## La3ScO6 (P21/c)
r2SCAN results
net magnetic moment μ: 0.00 Bohr magnetons per atom